We ran DFT (r2SCAN) on La4Zr3O12 (R-3) and found that its a-axis lattice constant is 5.837 Å and its lattice constant c is 26.70 Å.
We ran vdW-DF-cx on CoCuF6 (C2/m) (remark: doubtful) and found that its calculated highest occupied to lowest unoccupied eigenvalue gap is 0.000 eV.